r²SCAN ΔSCF on r²SCAN+rVV10 geometries gives an I atom (bonded to Ga of the surface) of reacted SiH2I2 (split into H2ISi (on Ga and N) and I (on Ga)) on bare GaN(101̄0) surface (coverage 1.01 per nm²) (remark: not checked against measurements; other products may be lower) an I 3d5/2 binding energy shift relative to I bonded to Si in gas-phase SiH₂I₂ of -2.16 eV, an initial-state contribution to the iodine 3d5/2 chemical shift from iodine bonded to silicon in SiH₂I₂ vapour of -0.50 eV and a final-state term of ΔBE(I 3d5/2) vs. gas-phase SiH₂I₂ (reference I bonded to Si) of -1.66 eV.
r²SCAN ΔSCF on r²SCAN+rVV10 geometries predicts that an I atom (bonded to Ti, and to Hf of the surface; one of 3 alike) of intact adsorbed TiI4 on hydroxylated m-HfO₂(1̄11) with terminal and bridging OH coverages of 2.3 and 2.3 nm⁻² (coverage 0.76 per nm²) (remark: not checked against measurements; a bond of the surface opens) has a core-level I 3d5/2 binding-energy shift (relative to I bonded to Ti in gaseous titanium tetraiodide) of -1.60 eV, an initial-state part of the I 3d5/2 shift (relative to I bonded to Ti in gaseous titanium tetraiodide) of -0.57 eV and a final-state (screening) part of the I 3d5/2 shift (relative to I bonded to Ti in gaseous titanium tetraiodide) of -1.03 eV.
r²SCAN ΔSCF on r²SCAN+rVV10 geometries gives an I atom (no bond to the surface; accepting 2 H bonds from N) of reacted SiH2I2 (split into H2ISi (on N) and I (with no bond to the surface)) on Si(100)(2×1) with 0.5 ML NH₂ and 0.5 ML H paired on each dimer, with NH₂ confined to one side of the row (coverage 0.85 per nm²) (remark: not checked against measurements; other products may be lower) an I 3d5/2 binding energy shift relative to I bonded to Si in gas-phase SiH₂I₂ of -4.28 eV, an initial-state contribution to the iodine 3d5/2 chemical shift from iodine bonded to silicon in SiH₂I₂ vapour of -2.40 eV and a final-state term of ΔBE(I 3d5/2) vs. gas-phase SiH₂I₂ (reference I bonded to Si) of -1.88 eV.
RPBE ΔSCF on r²SCAN+rVV10 geometries predicts that an I atom (in I2Ti; bonded to Ti, and to Ni of the surface; one of 2 alike) of reacted TiI4 (split into I2Ti (on Ni and Si), I (on Si) and I (on Ni)) on pristine (010) facet of Pnma NiSi (smallest lattice constant b) (coverage 0.89 per nm²) (remark: not checked against measurements; the thin slab distorts; the surface is metastable, as it has a lower form; other products may be lower) has a core-level I 3d5/2 binding-energy shift (relative to I bonded to Ti in gaseous titanium tetraiodide, after adding the adsorbate-free surface's work function) of -2.30 eV.